At the r2SCAN+rVV10 level, the etch step (*Ge)2(*GeCl)SiCl + Cl2(g) → (*Ge)2SiCl2 + *GeCl2 (Cl2 breaking the Si-Ge dimer bond; Ge in place of three of the site's Si neighbours) on Si(100)-(2×1):Cl with one Cl on each dimer atom (surface area of 1.18 nm² per cell) shows a change in zero-point energy on adsorption, before reaction of 0.01 eV and a change in zero-point energy from the separated reactants to the product of 0.04 eV.
At the HISS level, interstitial H near the HfO2/Si(001) interface (2.2 Å into the amorphous HfO2 from interface 1, the upper (001) face of Si against HfO2, bonded to 1 O at charge +1, bonded to 1 Hf + 1 Si at charge -1, Fermi level at the VBM of Si, against H2 molecules) (remark: one site in one model; its depth differs with its charge; not checked against measurements) shows a ΔEf, charge state -1 of 1.97 eV.